Simulation summary

HSE06 predicts that NbAgCo₄ [F-43m] (remark: doubtful) has a net spin moment of 0.9 μ_B/atom.
r²SCAN+D3(BJ) predicts that Zr₃S₃SeTe₂ [Cm] has an average nearest-neighbor distance at the 6-coordinate Zr site of 2.716 angstrom.
rVV10 predicts that carbon disulfide [R-3c] has a V/N of 25 Å³ per atom.
HSE12s predicts that SnPb₅Si₂ [I-4] has a V/N of 34 Å³ per atom.
GFN1-xTB (tight binding) gives SiGe [P3m1] (+4.5% biaxial strain in the (0001) plane) a V/N of 25 Å³ per atom.
CAM-B3LYP predicts that CdZn₃Te₄ [P-4m2] (biaxially strained by +1.6% in the (001) plane) has a calculated min. direct gap of 4.258 eV.
EAM (force field) gives PdAg5 [Cmmm] (+2.4% biaxial strain in the (100) plane, other dimensions held) a minimum optical phonon frequency ω_min at the Γ point (imaginary modes negative) of 74.96 cm-1.
PBEsol predicts that Ca₄Pd₄MgZn [C2/m] has a V/N of 21 Å³ per atom.